Computed values

Crystal  Symmetry  System  Functional  Result
Pb₄ZrTi₃O₁₂ (PZT 25/75)  I4mm  -  r2SCAN  rms displacement along one axis at 298 K (Pb) 0.098 Å; rms displacement along one axis at 298 K (Zr) 0.067 Å; rms displacement along one axis at 298 K (Ti) 0.072 Å; rms displacement along one axis at 298 K (O) 0.094 Å
Sr₃CaMn₂O₅S₂  I4̄m2  evaluated at temperature T = 600 K  r2SCAN  lattice thermal conductivity 2.2 W/(m K); isotopically pure lattice thermal conductivity 2.2 W/(m K); lattice thermal conductivity in 100 nm grains 1.9 W/(m K); lattice thermal diffusivity 0.91 mm²/s; isochoric heat capacity 2.39 MJ/(m³ K); heat capacity weighted anharmonic linewidth percent of frequency 6.4
MnHfO4  P2/c  at 600 K  r2SCAN+U  cubic forces at classical thermal displacements percent of harmonic 17; four phonon percent of heat carrying phonons scattering 24; tunnelling percent of conductivity 25
MgB₂C₂  Cmce  evaluated at temperature T = 300 K  r2SCAN  lattice thermal conductivity (a) 30 W/(m K); lattice thermal conductivity (b) 36 W/(m K); lattice thermal conductivity (c) 11 W/(m K)
Ba₂SiTe₂S₂  P2₁/m  -  r2SCAN+rVV10  mean phonon frequency (Ba) 81 cm-1; mean phonon frequency (Si) 359 cm-1; mean phonon frequency (Te) 88 cm-1; mean phonon frequency (S) 232 cm-1
SiO₂ (silicon dioxide)  P6₃22  -  r2SCAN  strongest infrared line 1097 cm-1; strongest infrared line's intensity 1209 km/mol; total infrared intensity 2548 km/mol; highest polar longitudinal frequency 1290 cm-1
Cu7Ag  P4/mmm  -  r2SCAN  vibrational free energy (50 K) 29 meV/atom; vibrational free energy (100 K) 26 meV/atom; vibrational free energy (200 K) 7 meV/atom; vibrational free energy (298 K) -23 meV/atom; vibrational free energy (600 K) -157 meV/atom; vibrational free energy (1000 K) -396 meV/atom
Ag₂SiSe₃  Cc  -  r2SCAN+rVV10 and r2SCAN  elastic constant (C44) 29.5 GPa; elastic constant (C55) 9.5 GPa; elastic constant (C66) 14.3 GPa; elastic constant (C15) 4.5 GPa; elastic constant (C25) -1.9 GPa; elastic constant (C35) 3.5 GPa